| formula | space group | system | functional | remark | result |
|---|---|---|---|---|---|
| V2KS2O | P4/mmm | - | r2SCAN | - | N(E) within ~0.4 eV of EF 0.294 states/eV per atom; max. atomic spin moment ms 1.708 μB |
| Ti8CoIr | P21/m | +2.25% shear strain between [001] and [100] | OFR2 | - | N(E) within ~0.4 eV of EF 1.265 states/eV per atom |
| ordered Hf0.25Zr0.75S0.25Te1.75 | P3m1 | at 1.5 GPa | r2SCAN+rVV10 | - | N(E) within ~0.4 eV of EF 0.274 states/eV per atom |
| Nb2Co2GeGa | Pmc2_1 | on the lattice of Nb2Co2GeSi | SG4 | - | N(E) within ~0.4 eV of EF 0.702 states/eV per atom |
| TaSe2 | P-6m2 | +1.5% biaxial strain in the (0001) plane | r2SCAN+D3(BJ) | - | N(E) within ~0.4 eV of EF 0.655 states/eV per atom; strain energy per atom 6.505 meV per atom; average in-plane stress (σxx + σyy)/2 (tensile > 0) 3.177 GPa |
| Pd9CuSn2 | P4/mmm | - | r2SCAN | - | N(E) within ~0.4 eV of EF 0.749 states/eV per atom |
| Pd5Ni5Ta2 | Pmmm | -3% uniaxial strain along [010], other dimensions held | r2SCAN | - | N(E) within ~0.4 eV of EF 0.720 states/eV per atom; strain energy per atom 12.26 meV per atom; σ (uniaxial, tension positive) -9.805 GPa |
| La12Sn3Al | P4/mmm | on the lattice of La12Zn3Al | PBEsol | - | N(E) within ~0.4 eV of EF 1.133 states/eV per atom |
| Cu3CoPt4O8 | R-3m | - | PBEsol | - | N(E) within ~0.4 eV of EF 0.790 states/eV per atom; DOS spin polarization near EF -3.77 %; max. atomic spin moment ms 0.164 μB |
| ordered Sc4CNSe1.5S0.5 | C2/m | -4.5% biaxial strain in the (001) plane | WC | - | N(E) within ~0.4 eV of EF 0.262 states/eV per atom |
| Ti4Ag3Au5 | Imm2 | - | vdW-DF3-opt2 | - | N(E) within ~0.4 eV of EF 0.456 states/eV per atom |
| In6PBi2Sb3 | Cm | +3% uniaxial strain along [001] | r2SCAN | - | N(E) within ~0.4 eV of EF 0.074 states/eV per atom; strain energy per atom 5.031 meV per atom; σ (uniaxial, tension positive) 1.595 GPa |
| Cu4CaSbAs | Cmmm | at 3 GPa | PBEsol | - | N(E) within ~0.4 eV of EF 0.241 states/eV per atom |
| Co3V | P6_3/mmc | +3% biaxial strain in the (0001) plane | r2SCAN | - | N(E) within ~0.4 eV of EF 0.895 states/eV per atom; strain energy per atom 33.22 meV per atom; average in-plane stress (σxx + σyy)/2 (tensile > 0) 15.71 GPa |
| NbPd6Cu | Amm2 | - | MS-B86bl | - | N(E) within ~0.4 eV of EF 0.760 states/eV per atom |
| Ir2FeIn | P4/mmm | P4/mmm order with 67% unlike pairs | PBEsol | - | N(E) within ~0.4 eV of EF 0.764 states/eV per atom; DOS spin polarization near EF -43.51 %; max. atomic spin moment ms 3.135 μB; relative energy E_rel (reference: Fm-3m ordering) 29.99 meV per atom |
| CoZrLiSi | P4_2/mmc | - | PBEsol | - | N(E) within ~0.4 eV of EF 0.393 states/eV per atom; DOS spin polarization near EF -13.69 %; max. atomic spin moment ms 0.460 μB; relative energy E_rel (reference: F-43m ordering) 225.9 meV per atom |
| In2Ag8Sb | C2/m | - | r2SCAN | - | N(E) within ~0.4 eV of EF 0.248 states/eV per atom |
| Al6MnLa | P4/mmm | spins ferromagnetic | WC | - | N(E) within ~0.4 eV of EF 0.513 states/eV per atom; DOS spin polarization near EF -38.93 %; max. atomic spin moment ms 2.483 μB |
| V2SnO6 | P-31m | no spin | LDA | - | N(E) within ~0.4 eV of EF 0.650 states/eV per atom |
| W5Mo7 | P2/m | +2% biaxial strain in the (001) plane, other dimensions held | PBEsol | doubtful | N(E) within ~0.4 eV of EF 0.572 states/eV per atom |
| Al2In4N5As | P3m1 | - | r2SCAN+rVV10 | - | N(E) within ~0.4 eV of EF 0.148 states/eV per atom |
| HgLiRbKF6 | P4_2/mmc | - | PBEsol | - | N(E) within ~0.4 eV of EF 0.450 states/eV per atom; relative energy E_rel (reference: F-43m ordering) -0.888 meV per atom |
| InZr6Hf | Cmmm | P4/mmm order | HSE06 | - | N(E) within ~0.4 eV of EF 0.920 states/eV per atom |
| ordered Ru3Al2Si0.5Ge0.5 | C2/m | +1% uniaxial strain along [100], other dimensions held | PBEsol | - | N(E) within ~0.4 eV of EF 0.573 states/eV per atom; strain energy per atom 1.550 meV per atom; σ (uniaxial, tension positive) 3.863 GPa |
| SnCdPb2Te4 | Cccm | -1.6% uniaxial strain along [100] | HSE06 | - | N(E) within ~0.4 eV of EF 0.039 states/eV per atom |
| Pd2USi2 | I4/mmm | +3.6% biaxial strain in the (001) plane | HSE06 | doubtful: the cells may be in different spin or electronic states, so their differences needn't come from the stated change | N(E) within ~0.4 eV of EF 0.361 states/eV per atom |
| La12PdAuIn4 | P-62m | - | r2SCAN | - | N(E) within ~0.4 eV of EF 1.177 states/eV per atom |
| Co4V3TaSi4 | Pm | - | WC | - | N(E) within ~0.4 eV of EF 0.690 states/eV per atom |
| In2Co | Fddd | - | mBEEF | - | N(E) within ~0.4 eV of EF 0.812 states/eV per atom |
| Co8WTiTa2 | P-4m2 | at 6 GPa | N12 | - | N(E) within ~0.4 eV of EF 1.567 states/eV per atom; DOS spin polarization near EF -7.43 %; max. atomic spin moment ms 0.270 μB |
| BaMg6Ag2Au2 | Amm2 | - | PBEsol | - | N(E) within ~0.4 eV of EF 0.510 states/eV per atom |